Computed values

- Sr5CaO6 (C2/m): mBEEF (remark: doubtful) conduction-band effective mass 0.55 m0
- LuAlTa2O8 (P2/m): DFT-PBEsol (remark: doubtful) conduction-band effective mass 0.88 m0
- Ba3MgO4 (P63/mmc): DFT-PBEsol conduction-band effective mass 0.25 m0
- NbTe2Br2 (P-1): rev-vdW-DF2 conduction-band effective mass 0.79 m0
- NaCd2InSe2S2 (Fmm2): DFT-PBEsol conduction-band effective mass 0.14 m0
- Mo2SSeTe2 (R3m): r²SCAN+rVV10+SOC conduction-band effective mass 0.83 m0
- LuSbO4 (Cmmm): DFT (LDA) conduction-band effective mass 0.28 m0
- LaNaOTe (P4/nmm): DFT-PBEsol conduction-band effective mass 1.27 m0
- In2Al2Sb3As (P-4m2): DFT-r2SCAN conduction-band effective mass 0.06 m0
- Sr2ZrO3F2 (P4/nmm): DFT-r2SCAN conduction-band effective mass 0.55 m0
- CdInAsS (R3m): DFT-r2SCAN conduction-band effective mass 0.06 m0
- InGa4Al3Sb8 (R3m): DFT-r2SCAN conduction-band effective mass 0.04 m0
- Ca2YAuO6 (Fm-3m): DFT (LDA) (remark: doubtful) conduction-band effective mass 0.45 m0
- Cd2Zr3O8 (C2/m): r²SCAN+D3(BJ)-ATM conduction-band effective mass 0.49 m0
- Rb2CuAuO4 (Amm2): DFT-PBEsol conduction-band effective mass 1.56 m0
- K4Na2Li2TeSe3 (Fmm2): DFT-r2SCAN conduction-band effective mass 0.28 m0
- KLi5H4At2 (C222): optB88-vdW conduction-band effective mass 0.68 m0
- KLiCdO2 (P3m1): DFT-PBEsol conduction-band effective mass 0.29 m0
- CsRbV2N4 (F-43m): DFT-PBEsol conduction-band effective mass 0.21 m0
- CsLiS (R-3m): TASK conduction-band effective mass 0.72 m0
- In4Al2AsP5 (P3m1): DFT (LDA) conduction-band effective mass 0.07 m0
- PoAlGaO4 (I-4m2): r²SCAN+D4 conduction-band effective mass 0.49 m0
- Cs3Au2I (P4/mmm): DFT-r2SCAN conduction-band effective mass 0.39 m0
- KLaSi2O6 (Fm-3m): PBEsol+U conduction-band effective mass 0.33 m0
- In2SnTe4S (P1): DFT-HSE06 conduction-band effective mass 0.19 m0
- Cs4TlI4Cl (I4): DFT-PBEsol (remark: doubtful) conduction-band effective mass 1.35 m0
- PbSi5C6 (Pmm2): TASK conduction-band effective mass 0.37 m0
- Ag2ScBO4 (I-4): DFT-PBEsol conduction-band effective mass 0.48 m0
- KPH2 (Imm2): DFT-r2SCAN conduction-band effective mass 0.63 m0
- CuCd2InS4 (I-42m): mTASK conduction-band effective mass 0.20 m0
- PdSnS3 (C2/m): r²SCAN+rVV10 conduction-band effective mass 0.41 m0
- CdPb3SSeTe2 (Cm): DFT-PBEsol conduction-band effective mass 0.20 m0